DFT results

When a Ba-for-Hf substitution in monoclinic HfO2 in P2_1/c (net spin moment: 1 μB for charge -1, 0 μB for charge -2) is calculated with DD-r2SCAN (remark: one charge is never the lowest (negative U); such values missed their lab check), the Franck–Condon shift dFC in charge state -1, from the geometry of charge state -2 is 1.31 eV, the dimensionless Huang–Rhys coupling constant S for the defect relaxing in charge state -1 from its charge -2 geometry is 53, the accepting-mode phonon energy ħΩ for charge state -1, along the -1/-2 configuration coordinate is 21 meV, the Franck–Condon shift dFC in charge state -2, from the geometry of charge state -1 is 1.69 eV, the dimensionless Huang–Rhys coupling constant S for the defect relaxing in charge state -2 from its charge -1 geometry is 68 and the accepting-mode phonon energy ħΩ for charge state -2, along the -1/-2 configuration coordinate is 22 meV.